NbMo$_2$Al (#225), element: Al
functional: r2SCAN, initial state alone
mean initial-state estimate of the Al 2p3/2 binding energy: 71.13 eV
range of the initial-state estimates of Al 2p3/2 over the sites: 0.00 eV